Within r²SCAN+rVV10, a Hf atom (in C7H19HfN2O; bonded to O and 2 N, and to 2 O of the surface) of the adsorbed product of the step O-Hf(NEtMe)3* + MeOH → O-Hf(NEtMe)2(OMe)* + HNEtMe (earlier: Hf(NEtMe)4 binds at O-H and loses NEtMe as HNEtMe) on low-cristobalite SiO2 (101) facet terminated by single silanols at 4.9/nm² (coverage = 0.61/nm2) (remark: the product may have lower forms) is found to have a bond length d(Hf-O) of 1.99 Å, a smallest bond length d(Hf–N) of 2.02 Å, a maximum Hf–N bond length of 2.03 Å, a distance from Hf to the nearest surface O atom of 1.98 Å, a longest adsorbate–surface Hf–O bond of 2.56 Å and a height above the topmost non-hydrogen atom of the adsorbate-free surface of 1.4 Å.